Task: estimate the r2SCAN result for O<sub>i</sub> migration in Ta<sub>4</sub>N<sub>5</sub> (I4/m) (remark: not checked against measurements).
Answer: classical energy barrier to three-dimensional migration (no ZPE) 2.49 eV and activation barrier for 3D migration including zero-point vibrational energy 2.46 eV

Task: estimate the PBEsol on rescaled r²SCAN geometries result for He<sub>i</sub> migration in Ru<sub>2</sub>Al<sub>3</sub> (I4/mmm) (remark: not checked against measurements; reaching this path from the most stable site may cost more).
Answer: classical energy barrier to three-dimensional migration (no ZPE) 1.11 eV and activation energy for three-dimensional migration including r2SCAN zero-point energy 1.09 eV